Formula & Space group & Case & Method & Result \\
\hline
monoclinic PtPdSi$_2$ & P2$_1$/m & +2.4% strain along [001], no Poisson relaxation & PET-OMat-S (machine-learned potential) & strain energy 6.448 meV/atom; uniaxial stress (+ tensile, − compressive) 5.391 GPa \\
trigonal PbSi$_7$C$_8$ & P3m1 & -3% strain along [0001], no Poisson relaxation & MACE-MPA-0 (machine-learned potential) & strain energy 14.97 meV/atom; uniaxial stress (+ tensile, − compressive) -14.14 GPa \\
orthorhombic Si$_2$GeO$_6$ & C222 & +2% [100] uniaxial strain & PBEsol & strain energy 2.041 meV/atom; uniaxial stress (+ tensile, − compressive) 2.395 GPa \\
rhombohedral SnSi$_6$C$_7$ & R3m & +3% equibiaxial strain in (0001), other strain components zero & PET-OMat-S (machine-learned potential) & strain energy 28.91 meV/atom; mean in-plane normal stress in the tension-positive convention 12.82 GPa \\
orthorhombic CoNi$_2$Cu$_3$ & Pmmm & -1% [010] uniaxial strain & EAM (force field) & strain energy 0.374 meV/atom; uniaxial stress (+ tensile, − compressive) -1.009 GPa \\
Mg6CoNi2 & P2 & +2% biaxial strain in the (001) plane, other dimensions held & MACE-MPA-0 (machine-learned potential) & strain energy 5.952 meV/atom; mean in-plane normal stress in the tension-positive convention 2.636 GPa \\
tetragonal HfZrGe$_2$O$_8$ & I$\bar{4}$ & -1.5% [110] uniaxial strain & PBE & strain energy 2.081 meV/atom; uniaxial stress (+ tensile, − compressive) -3.985 GPa \\
InGaNSb & R3m & +1.6% biaxial strain in the (0001) plane & MACE-MPA-0 (machine-learned potential) & strain energy 3.204 meV/atom; mean in-plane normal stress in the tension-positive convention 1.447 GPa \\